Calculated properties

| compound | symmetry | case | theory | remark | result |
|---|---|---|---|---|---|
| bare Mo(110) | - | etch step XeF2(g) → F (on 2 Mo) + XeF (on 2 Mo) (XeF2 breaking its Xe-F bond), 1.12 nm² cell | r2SCAN+rVV10 | not checked against measurements; no saddle was found | E_TS − E_IS 0.00 eV |
| α-aluminum oxide | R-3c | Sb_Al defect, total magnetic moment 1 μB for q = +1 and 0 μB for q = 0 | DFT-HSE06 | one charge is never the lowest (negative U); such values missed their lab check | E_rel (q = +1, from the q = 0 geometry) 1.43 eV; Huang–Rhys factor S for relaxation in charge state +1 from the geometry of charge state 0 26; effective vibrational quantum ħΩ at charge +1 along the generalized coordinate Q between charge states +1 and 0 47 meV; E_rel (q = 0, from the q = +1 geometry) 1.56 eV; Huang–Rhys factor S for relaxation in charge state 0 from the geometry of charge state +1 28; effective vibrational quantum ħΩ at charge 0 along the generalized coordinate Q between charge states +1 and 0 47 meV |
| bare C54-TiSi2(001) | - | etch step HCl(g) → Cl (on 1 Ti) + H (on 1 Si and 1 Ti) (HCl breaking its H-Cl bond), 1.57 nm² cell | r2SCAN+rVV10 | not checked against measurements; the surface is metastable, as it has a lower form | ΔE‡ relative to the adsorbed state 0.01 eV; apparent activation barrier relative to the separated reactants -0.53 eV; reverse activation barrier, E_a,rev 1.51 eV |
| an interstitial N2 molecule in amorphous InGaZnO4 of low density (4.75 g/cm³) | - | at a site beside a void where it rests at charge 0 as an N2 molecule, with N bonded to no metal, and N bonded to Zn at 2.37 Å, Fermi level at the conduction band minimum, against N2 gas | DFT-HSE06 | a learned potential made the glass; not checked against measurements; without dispersion; one site in one model | formation energy in charge state 0 -0.06 eV |